According to r2SCAN, Cl_i defect in amorphous Ga-Zn oxide, cation ratio Ga:Zn = 1:5 (vs. ½Cl2, Fermi level set to the CB edge, relaxed site structure for q = -1: twofold-coordinated chloride, r(Cl–Zn) = 2.25 Å and 2.62 Å) (remark: a learned potential made the glass; not checked against measurements; one site in one model) has a formation energy at charge -1 of -1.61 eV.
At the optB88-vdW//rev-vdW-DF2 level, Ni(cyclo[C(CHCH3)CHCHCHCH]) adsorbed on Al/Ni-terminated NiAl(110) precovered with 2.1 I per nm² (0.94 nm² surface supercell) (remark: the same calculation in rev-vdW-DF2 missed its lab check on clean surfaces) shows an E_f [reference phases: Ni(s), CH4(g), H2(g)] of 6.64 eV and a change in adsorption energy relative to the clean surface (positive = weaker binding) of -0.13 eV.
At the HISS level, a single N-for-O substitution in a low-density model of amorphous InGaZnO4 at 4.75 g/cm³ (O site originally coordinated by three In at 2.11, 2.14 and 2.26 Å, Fermi level at the CBM, relative to ½N2 and ½O2) (remark: a learned potential made the glass; not checked against measurements, and a related check on crystals missed; a single hole may be bound too weakly; one site in one model) shows a formation energy at charge 0 of 4.58 eV.
At the optB88-vdW//rev-vdW-DF2 level, SiI2OCH(CH2N(CH3)2)(CH3)(ad) on the (100) face of delta-phase Ni2Si ending in a layer of Ni (b axis shortest, c axis longest) (remark: the same calculation in rev-vdW-DF2 missed its lab check) shows a formation energy (against CH4(g), NH3(g), H2O(g), SiH4(g), HI(g) and H2(g)) of -1.39 eV.
At the HSE06 level, N occupying the oxygen site in amorphous 1:1:4 In-Ga-Zn oxide (O site whose first shell was Zn (1.87, 1.92, 1.93 Å) and In (2.24 Å), electron chemical potential at the CBM, atomic chemical potentials set by ½N2 and ½O2) (remark: a learned potential made the glass; not checked against measurements, and a related check on crystals missed; a single hole may be bound too weakly; one site in one model) shows a formation energy at charge 0 of 4.89 eV.
According to optB88-vdW//rev-vdW-DF2, W((CH3)3CN)(N(CH3)2) adsorbed on Si-terminated tetragonal WSi2(112) (remark: the same calculation in rev-vdW-DF2 missed its lab check) has a formation energy relative to W(s), CH4(g), NH3(g) and H2(g) of 2.68 eV.
At the RPBE//rev-vdW-DF2 level, CH3C(C)NC on the Co/Si-terminated (100) surface of CoSi (remark: the same calculation in rev-vdW-DF2 missed its lab check) shows a formation energy w.r.t. CH4(g) + NH3(g) + H2(g) of 7.04 eV.
According to optB88-vdW//rev-vdW-DF2, atomic C on C-precovered Mo(110) (8.9 C/nm²) (1.12 nm² surface supercell) (remark: the same calculation in rev-vdW-DF2 missed its lab check on clean surfaces; the surface itself rearranges; the layer rearranges into a higher form than its reference, and a lower one may exist; the layer has a lower arrangement that the search missed; may include a further rebuilding of the surface) has a formation energy relative to CH4(g) and H2(g) of 0.93 eV and a change in adsorption energy relative to the clean surface (positive = weaker binding) of 0.01 eV.
According to optB88-vdW//rev-vdW-DF2, CHCO adsorbed on Ru(10-11) (remark: the same calculation in rev-vdW-DF2 missed its lab check) has a formation energy w.r.t. CH4(g) + H2O(g) + H2(g) of 1.82 eV.
According to HSE06 (relaxed in HSE06), interstitial O in amorphous In-Zn oxide (In:Zn = 1:5) (mean over sites, Fermi level at the conduction band minimum, against ½O2) (remark: a learned potential made the glass; not checked against measurements, and a related check on crystals missed) has a formation energy at charge 0 of 0.80 eV, a formation energy at charge -1 of 0.49 eV and a formation energy at charge -2 of -0.62 eV.
According to HISS, self-trapped holes (peroxide, charge state +2) in amorphous In-Zn-O (In:Zn = 1:2) (on atoms within a few Å of an O site at the top of the valence band, originally bonded to Zn at 1.92 Å, Zn at 1.94 Å, In at 2.09 Å, Zn at 2.10 Å, Fermi level at the conduction band minimum, against the perfect film) (remark: a learned potential made the glass; not checked against measurements, and a related check on crystals missed; one site in one model) has a formation energy at charge +2 of 3.72 eV.
At the optB88-vdW//rev-vdW-DF2 level, atomic H adsorbed on Al/Sc-terminated Al3Sc(111) precovered with 16.4 Al per nm² (1.16 nm² surface supercell) (remark: the same calculation in rev-vdW-DF2 missed its lab check on clean surfaces; the surface itself rearranges) shows a ΔE_form, H2(g) reference of -0.45 eV and a change in adsorption energy relative to the clean surface (positive = weaker binding) of -0.02 eV.
At the rev-vdW-DF2 level, OH on Ir(111) (remark: this method missed its lab check) shows a formation energy relative to H2O(g) and H2(g) of 0.20 eV.
At the HISS level, O-vacancy defect near the interface of an amorphous Al2O3 film on amorphous SiO2 (depth 5.2 Å in a-Al2O3 from interface 1, site with 4 Al bonds, Fermi level at the a-Al2O3 valence-band maximum, referenced to O2 molecules) (remark: one site in one model; a nearby site is lower; a lower state of another sort isn't counted; includes a wider rearrangement of the stack; a lower structure may be missing; not checked against measurements) shows a formation energy of the defect with charge q = +2 of -2.65 eV.
According to r2SCAN+rVV10//rev-vdW-DF2, PO on the Si-terminated (10-12) surface of TaSi2 (remark: the same calculation in rev-vdW-DF2 missed its lab check; some starts fell apart, so it may be short-lived) has a formation energy w.r.t. H2O(g) + PH3(g) + H2(g) of -1.17 eV.
According to HISS, one added water molecule (whole or as two hydroxyls) in amorphous In-Ga oxide (In:Ga = 1:1) (at a site beside a void where it rests at charge 0 as two hydroxyls, with O bonded to In at 2.15 Å, Ga at 2.19 Å, In at 2.34 Å, and O bonded to In at 2.21 Å, In at 2.29 Å, Fermi level at the conduction band minimum, against water vapour) (remark: a learned potential made the glass; not checked against measurements, and a related check on crystals missed; without dispersion; one site in one model) has a formation energy at charge 0 of -1.15 eV.
According to r2SCAN+rVV10//rev-vdW-DF2, CCC on the Al/Ir-terminated (110) surface of IrAl (remark: the same calculation in rev-vdW-DF2 missed its lab check) has a formation energy relative to CH4(g) and H2(g) of 6.59 eV.
At the HSE06 (relaxed in HSE06) level, a substitutional nitrogen impurity (N_O) in an amorphous oxide of In and Ga in the atomic ratio 3:1 (O site, original bond lengths 1.93 Å (Ga) and 2.14, 2.16, 2.27 Å (In), Fermi energy at the CBM, relative to ½N2 and ½O2) (remark: a learned potential made the glass; not checked against measurements, and a related check on crystals missed; one site in one model) shows a formation energy at charge +1 of 4.94 eV, a formation energy at charge 0 of 4.73 eV and a formation energy at charge -1 of 3.65 eV.
According to RPBE//rev-vdW-DF2, Ta(CH3)2Cl adsorbed on Al-terminated Al3Ta(110) (remark: the same calculation in rev-vdW-DF2 missed its lab check) has a formation energy relative to Ta(s), CH4(g), HCl(g) and H2(g) of 0.97 eV.
According to DD-PBE0, F occupying the oxygen site in amorphous 1:1:2 In-Ga-Zn oxide (for E_F at the conduction band minimum and ½F2 and ½O2 reservoirs, at the oxygen site formerly bound to gallium at 1.79 and 1.85 Å and zinc at 1.94 Å) (remark: a learned potential made the glass; not checked against measurements; one site in one model) has a formation energy at charge +1 of -0.01 eV and a formation energy at charge -1 of 0.68 eV.
According to rev-vdW-DF2, Pt(CH3)Cp adsorbed on Si-terminated PtSi(011) (axes b < a < c) (remark: this method missed its lab check; the surface itself rearranges) has an E_f [reference phases: Pt(s), CH4(g), H2(g)] of 5.52 eV.
According to rev-vdW-DF2, Ti(CH3CH(CH3)O)2 adsorbed on N/Ti-terminated TiN(100) (remark: this method missed its lab check) has a formation energy relative to Ti(s), CH4(g), H2O(g) and H2(g) of 0.76 eV.
According to DD-PBE0, interstitial O in amorphous Ga-Zn oxide (Ga:Zn = 2:1) (at a site where it rests at charge 0 as a peroxide ion, with O bonded to Ga at 1.89 Å, Zn at 2.10 Å, and O bonded to Ga at 1.95 Å, Zn at 2.16 Å, Zn at 2.22 Å, Fermi level at the conduction band minimum, against ½O2) (remark: a learned potential made the glass; not checked against measurements, and a related check on crystals missed; one site in one model; includes a lasting rearrangement of the glass) has a formation energy at charge 0 of 1.03 eV and a formation energy at charge -2 of -3.50 eV.
According to HSE06, F occupying the oxygen site in amorphous 1:3:2 In-Ga-Zn oxide (O site with d(O–Ga) = 1.85 Å, d(O–In) = 2.06, 2.12 Å and d(O–Zn) = 2.47 Å in the defect-free cell, ε_F at CBM, μ = ½E(F2) and ½E(O2)) (remark: a learned potential made the glass; not checked against measurements; one site in one model; the ion has left its site, so it's more like an interstitial near a neutral vacancy) has a formation energy at charge -1 of 0.63 eV.
At the r2SCAN level, interstitial O near the interface of amorphous SiO2 on amorphous InGaZnO4 (1.6 Å into the amorphous SiO2 from interface 2, bonded to 2 O at charge +2, bonded to 2 Si at charge -2, Fermi level at the VBM of amorphous InGaZnO4, against O2 molecules) (remark: one site in one model; not converged with the cell's size; not checked against measurements) shows a formation energy of the defect with charge q = 0 of 1.26 eV.
According to r2SCAN, F_i defect in amorphous In-Ga-Zn oxide, cation ratio In:Ga:Zn = 1:2:1 (at a site where it rests at charge -1 as a fluoride ion, with F bonded to Ga at 2.16 Å, Zn at 2.17 Å, In at 2.31 Å, Fermi level at the conduction band minimum, against ½F2) (remark: a learned potential made the glass; not checked against measurements; one site in one model; includes a lasting rearrangement of the glass) has a formation energy at charge -1 of -2.90 eV.
According to DD-PBE0, O_i defect in amorphous In-Ga-Zn oxide, cation ratio In:Ga:Zn = 2:3:1 (at a site where it rests at charge 0 as a peroxide ion, with O bonded to Ga at 2.11 Å, In at 2.20 Å, In at 2.54 Å, and O bonded to Ga at 2.16 Å, In at 2.17 Å, In at 2.48 Å, Fermi level at the conduction band minimum, against ½O2) (remark: a learned potential made the glass; not checked against measurements, and a related check on crystals missed; one site in one model; includes a lasting rearrangement of the glass) has a formation energy at charge -2 of -2.44 eV.
At the r2SCAN+rVV10//rev-vdW-DF2 level, cyclo[CH2CH2CH2CH2CH] adsorbed on Sc/Si-terminated ScSi(010) (axes c < a < b) (remark: the same calculation in rev-vdW-DF2 missed its lab check; the program warned about an electronic state) shows a formation energy relative to CH4(g) and H2(g) of 3.65 eV.
At the HSE06 (relaxed in HSE06) level, Cl occupying the oxygen site in amorphous 2:1:1 In-Ga-Zn oxide (original site bonds O–Ga 1.84 Å, O–Zn 1.86 Å, O–In 2.14 Å, E_F = E_CBM, chemical potentials from ½Cl2 and ½O2) (remark: a learned potential made the glass; not checked against measurements; one site in one model; includes a lasting rearrangement of the glass) shows a formation energy at charge +1 of 1.14 eV.
According to rev-vdW-DF2, Ti(cyclo[CCHCHCHCH])(CH3)2Cp adsorbed on Si-terminated TiSi(210) (axes b < c < a) (remark: this method missed its lab check) has an E_f [reference phases: Ti(s), CH4(g), H2(g)] of 10.08 eV.
At the r2SCAN+rVV10//rev-vdW-DF2 level, BHN(C(CH3)(NCH3))(CH3) adsorbed on Cu(111) (remark: the same calculation in rev-vdW-DF2 missed its lab check) shows a ΔE_form (ref. BH3(g), NH3(g), CH4(g), H2(g)) of 2.80 eV.
At the optB88-vdW//rev-vdW-DF2 level, CH3N(C)CH2CH2N(C)CH3 on the Al/Co-terminated (110) surface of CoAl (remark: the same calculation in rev-vdW-DF2 missed its lab check) shows a formation energy w.r.t. CH4(g) + NH3(g) + H2(g) of 5.08 eV.